Calculated properties

- Al diffusion along the (10-13)[1-210] symmetric tilt grain boundary in hcp Ru: r2SCAN (remark: this method missed its lab check) energy of the substitutional Al above the most stable state of Al there 0.00 eV, energy of the pair of substitutional Al and a vacancy on Ru sites above the most stable state of Al there 1.86 eV